According to r2SCAN, interstitial F in Zr4AlN2 in Cmcm has a binding energy (BE) of one additional F atom of 2.92 eV, a ΔV on adding one F atom of 7.0 Å³ and a change in total cell magnetisation on addition of one fluorine atom of 0.00 μ_B.
At the r2SCAN+U level, fluorine in an interstitial position (F_i) in BaDyFe4O7 in #1 (remark: 4f moments left out) shows a binding energy (BE) of one additional F atom of 3.80 eV, a ΔV on adding one F atom of 8.7 Å³ and a change in total cell magnetisation on addition of one fluorine atom of -1 μ_B.